Ga3Ir2Ca (Cmcm) was studied in DFT (r2SCAN), where its resistivity–mean free path product along the worst axis equals 22.1 ×10⁻¹⁶ Ω m².
Within DFT (r2SCAN), VTi4N5 (C2/m) is found to have a resistivity–mean free path product along the worst axis of 22.4 ×10⁻¹⁶ Ω m².
Sr3IrSb3 (C2/m) was studied in r2SCAN+rVV10, where its resistivity–mean free path product along the worst axis equals 135 ×10⁻¹⁶ Ω m².
Sn2Pd3Y (P6_3/mmc) was studied in DFT (r2SCAN), where its resistivity–mean free path product along the worst axis equals 13.4 ×10⁻¹⁶ Ω m².
Os2FeK3O9 (P-3m1) was studied in r2SCAN+U, where its resistivity–mean free path product along the worst axis equals 365 ×10⁻¹⁶ Ω m².
Within DFT (r2SCAN), Hf3Ni2Pd2As4 (Pm) is found to have a resistivity–mean free path product along the worst axis of 242 ×10⁻¹⁶ Ω m².
Within DFT (r2SCAN), Sn4Cu2TiZr (P4mm) is found to have a resistivity–mean free path product along the worst axis of 20.6 ×10⁻¹⁶ Ω m².
Within DFT (r2SCAN), Pt2CoNb (P4/mmm) is found to have a resistivity–mean free path product along the worst axis of 14.6 ×10⁻¹⁶ Ω m².
Au5TiSc4 (P4/mmm) was studied in DFT (r2SCAN), where its resistivity–mean free path product along the worst axis equals 12.2 ×10⁻¹⁶ Ω m² and its degree of transport spin polarisation equals -20 %.
Within DFT (r2SCAN), Fe3MnTa4 (P4/mmm) is found to have a resistivity–mean free path product along the worst axis of 20.8 ×10⁻¹⁶ Ω m² and a degree of transport spin polarisation of 32 %.
Y4Au3In (P4/mmm) was studied in DFT (r2SCAN), where its resistivity–mean free path product along the worst axis equals 18.7 ×10⁻¹⁶ Ω m².
Within DFT (r2SCAN), Hf2Ti4Ge3N3 (C2/c) is found to have a resistivity–mean free path product along the worst axis of 24.7 ×10⁻¹⁶ Ω m².
Within DFT (r2SCAN), ZnRh6Sc5 (Immm) is found to have a resistivity–mean free path product along the worst axis of 21.1 ×10⁻¹⁶ Ω m².
CaPtGe2 (Cmcm) was studied in DFT (r2SCAN), where its resistivity–mean free path product along the worst axis equals 34.2 ×10⁻¹⁶ Ω m².
Pd3MgCa2Ge4 (P-4m2) was studied in DFT (r2SCAN), where its resistivity–mean free path product along the worst axis equals 19.5 ×10⁻¹⁶ Ω m².
Ru2Pu2CP2 (C2/m) was studied in DFT (r2SCAN), where its resistivity–mean free path product along the worst axis equals 49.0 ×10⁻¹⁶ Ω m².
Within DFT (r2SCAN), PtLa4N2 (Cmcm) is found to have a resistivity–mean free path product along the worst axis of 26.9 ×10⁻¹⁶ Ω m² and a degree of transport spin polarisation of 7 %.
La3Rh2Zn2Si4 (Immm) was studied in DFT (r2SCAN), where its resistivity–mean free path product along the worst axis equals 25.0 ×10⁻¹⁶ Ω m² and its degree of transport spin polarisation equals 7 %.
In5Te (Cm) was studied in DFT (r2SCAN), where its resistivity–mean free path product along the worst axis equals 25.1 ×10⁻¹⁶ Ω m².
Within DFT (r2SCAN), Sn7Sc3 (Cmmm) is found to have a resistivity–mean free path product along the worst axis of 36.8 ×10⁻¹⁶ Ω m².
Within DFT (r2SCAN), ZnIrCaGe (R3m) is found to have a resistivity–mean free path product along the worst axis of 122 ×10⁻¹⁶ Ω m².
Within DFT (r2SCAN), Ir3TiCa2 (P6_3/mmc) is found to have a resistivity–mean free path product along the worst axis of 14.8 ×10⁻¹⁶ Ω m².
Within DFT (r2SCAN), RhCu3Al6 (P3m1) is found to have a resistivity–mean free path product along the worst axis of 54.0 ×10⁻¹⁶ Ω m².
Ga7PtSr2 (P-4m2) was studied in DFT (r2SCAN), where its resistivity–mean free path product along the worst axis equals 33.6 ×10⁻¹⁶ Ω m².